[RPBE on r2SCAN geometries] hexagonal molybdenum monocarbide (space group No. 187), vacancy-mediated Re diffusion, substituting for Mo, as a complex with a vacant Mo site (remark: the same calculation in r2SCAN missed its lab check; a structure wasn't relaxed in its final electronic state): activation energy of diffusion at a fixed vacancy concentration = 3.09 eV
[PBEsol on r2SCAN geometries] ZrC (space group Fm-3m), Mn migration by the vacancy mechanism, on Zr's site, paired with a vacancy of Zr (remark: the same calculation in r2SCAN missed its lab check; a lower path may be missing): activation energy of diffusion at a fixed vacancy concentration = 3.30 eV
[optB86b-vdW on r2SCAN geometries] cubic nickel disilicide (space group No. 225), vacancy-mediated Mo diffusion, substituting for Ni, as a complex with a vacant Ni site (remark: the same calculation in r2SCAN missed its lab check; an upper bound): activation energy of diffusion at a fixed vacancy concentration = 2.59 eV
[r²SCAN] cubic IrAl (space group No. 221), vacancy-mediated vanadium diffusion, substituting for Al, as a complex with a vacant Al site (remark: this method missed its lab check; the ideal crystal is unstable in this method): activation energy of diffusion at a fixed vacancy concentration = 3.57 eV
[PBEsol on r2SCAN geometries] MoP (space group P-6m2), Hf migration by the vacancy mechanism, on Mo's site, paired with a vacancy of Mo (remark: the same calculation in r2SCAN missed its lab check; a structure wasn't relaxed in its final electronic state; a saddle isn't fully relaxed): activation energy of diffusion at a fixed vacancy concentration = 4.12 eV
[r²SCAN] hexagonal tantalum nitride (space group No. 189), vacancy-mediated In diffusion, substituting for Ta, as a complex with a vacant Ta site (remark: this method missed its lab check; may not be converged with the cell's size): activation energy of diffusion at a fixed vacancy concentration = 4.57 eV
[optB86b-vdW on r2SCAN geometries] cubic trimolybdenum silicide (space group No. 223), vacancy-mediated Fe diffusion, substituting for Mo, as a complex with a vacant Mo site (remark: the same calculation in r2SCAN missed its lab check; an upper bound): activation energy of diffusion at a fixed vacancy concentration = 2.00 eV
[optB86b-vdW on r2SCAN geometries] cubic ruthenium monosilicide (space group No. 221), vacancy-mediated Ni diffusion, substituting for Ru, as a complex with a vacant Ru site (remark: the same calculation in r2SCAN missed its lab check; an upper bound): activation energy of diffusion at a fixed vacancy concentration = 3.18 eV
[RPBE on r2SCAN geometries] TiAl3 (space group I4/mmm), Ir migration by the vacancy mechanism, starting from Ir on Al's site and a vacancy of Al, whose lowest pair has Ir moved to Ti's site (remark: the same calculation in r2SCAN missed its lab check): activation energy of diffusion at a fixed vacancy concentration = 1.03 eV
[RPBE on r2SCAN geometries] TiC (space group Fm-3m), Ga migration by the vacancy mechanism, on C's site, paired with a vacancy of C (remark: the same calculation in r2SCAN missed its lab check): activation energy of diffusion at a fixed vacancy concentration = 2.35 eV
[RPBE on r2SCAN geometries] Ti2CN (space group I41/amd), Bi migration by the vacancy mechanism, an ordered alloy, on Ti's site, paired with a vacancy of Ti (remark: the same calculation in r2SCAN missed its lab check): activation energy of diffusion at a fixed vacancy concentration = 3.55 eV
[optB86b-vdW on r2SCAN geometries] VN (space group P-6m2), Ca migration by the vacancy mechanism, on V's site, paired with a vacancy of V (remark: the same calculation in r2SCAN missed its lab check; a structure wasn't relaxed in its final electronic state): activation energy of diffusion at a fixed vacancy concentration = 1.77 eV
[RPBE on r2SCAN geometries] trigonal ditungsten carbide (space group No. 162), vacancy-mediated Y diffusion, substituting for W, as a complex with a vacant W site (remark: the same calculation in r2SCAN missed its lab check): activation energy of diffusion at a fixed vacancy concentration = 2.85 eV
[RPBE on r2SCAN geometries] cubic OsAl (space group No. 221), vacancy-mediated Re diffusion, substituting for Al, as a complex with a vacant Al site (remark: the same calculation in r2SCAN missed its lab check): activation energy of diffusion at a fixed vacancy concentration = 4.66 eV
[optB86b-vdW on r2SCAN geometries] tetragonal TiTaN2 (space group No. 141), vacancy-mediated Cd diffusion, atomically ordered alloy, impurity substituting for nitrogen and paired with a vacant nitrogen site (remark: the same calculation in r2SCAN missed its lab check): activation energy of diffusion at a fixed vacancy concentration = 1.85 eV
[optB86b-vdW on r2SCAN geometries] cubic rhodium aluminide (space group No. 221), vacancy-mediated Ir diffusion, from substitutional Ir on the Al sublattice plus an Al vacancy, the most stable pair having Ir on an Rh site (remark: the same calculation in r2SCAN missed its lab check; an upper bound): activation energy of diffusion at a fixed vacancy concentration = 1.88 eV